Computed values

According to DFT-r2SCAN, the Σ33 (441)[1-10] symmetric tilt grain boundary in bcc Mo (remark: not checked against measurements) has a work of separation of 4.45 J/m².
At the DFT-PBEsol level, the Ir/Ir via interface, fcc (001) on both sides, with 6.8 F atoms/nm² at the interface (stack given from the bottom upwards, close-packed rows aligned) (remark: the same calculation in r2SCAN missed its lab check; an idealized interface; the parted faces rebuild; a lower structure may exist) shows a work of separation (at the weakest cut) of 3.53 J/m².
According to RPBE, the Σ51 (117)[1-10] symmetric tilt grain boundary in fluorite CoSi2 (remark: not checked against measurements; may include another fault beside the boundary; a lower structure may exist; may depend on the cell's size) has a work of separation of 2.86 J/m².
At the RPBE level, the Σ51 (117)[1-10] symmetric tilt grain boundary in fcc Ag (remark: not checked against measurements; the cut leaves faces that lie above the crystal's plain ones) shows a work of separation of 1.07 J/m².
At the RPBE level, the Cu/Cu via interface, fcc (111) on both sides, with 7.5 C atoms/nm² at the interface (from the lower lead upward, close-packed rows aligned, the leads mutually twinned) (remark: the same calculation in r2SCAN missed its lab check; an idealized interface; a lower structure may exist) shows a work of separation (at the weakest cut) of 1.56 J/m².
At the RPBE level, the bcc W(110)/W(110) interface with 7 × 10¹⁴ S atoms/cm² between the two sides (stack given from the bottom upwards, close-packed rows aligned) (remark: the same calculation in r2SCAN missed its lab check; an idealized interface; the parted faces rebuild) shows a work of separation (at the weakest cut) of 2.65 J/m².
According to RPBE, the Σ35 (513)[11-2] symmetric tilt grain boundary in bcc Ta (remark: not checked against measurements; may depend on the cell's size) has a work of separation of 3.47 J/m².
At the DFT-r2SCAN level, the Σ3 (111)[1-10] symmetric tilt grain boundary in bcc Nb (remark: not checked against measurements; a lower structure of the clean boundary exists) shows a work of separation of 3.64 J/m².
According to DFT-PBEsol, the Σ15 (5-12)[11-2] symmetric tilt grain boundary in diamond-cubic Si (remark: not checked against measurements; may depend on the cell's size) has a work of separation of 2.21 J/m².
At the DFT-r2SCAN level, the Σ3 (112)[1-10] symmetric tilt grain boundary in bcc Fe (remark: not checked against measurements; r2SCAN probably overstates its magnetism) shows a work of separation of 4.91 J/m².
At the DFT-r2SCAN level, the (109)[010] symmetric tilt GB in C11b-structured WSi2 (remark: not checked against measurements) shows a work of separation of 3.45 J/m².
According to DFT-PBEsol, the C54 TiSi2(001) / 7.7 Cl atoms per nm² / bcc Mo(110) junction (stacking order from bottom to top, 4:11 coincidence of surface cells, maximum strain 2%, 13° twist between close-packed rows of successive crystals, axes chosen so that a < b < c) (remark: the same calculation in r2SCAN missed its lab check; an idealized interface; the parted faces rebuild; a lower structure may exist) has a work of separation (at the weakest cut) of 1.21 J/m².
According to DFT-PBEsol, the Σ41 (540)[001] symmetric tilt grain boundary in CsCl-type RhAl (remark: not checked against measurements; a lower structure may exist) has a work of separation of 3.10 J/m².
At the DFT-PBEsol level, the (110) twin boundary in B20 CoSi (remark: not checked against measurements; a lower structure may exist; the cut leaves faces that lie above the crystal's plain ones) shows a work of separation of 4.27 J/m².
At the RPBE level, the Rh/Rh via interface, fcc (111) on both sides, with 7.1 H atoms/nm² at the interface (bottom-to-top order, close-packed directions parallel, both leads aligned) (remark: the same calculation in r2SCAN missed its lab check; an idealized interface) shows a work of separation (at the weakest cut) of 2.82 J/m².
According to DFT-r2SCAN, the Σ3 (111)[1-10] symmetric tilt grain boundary in fcc Al (remark: not checked against measurements) has a work of separation of 1.82 J/m².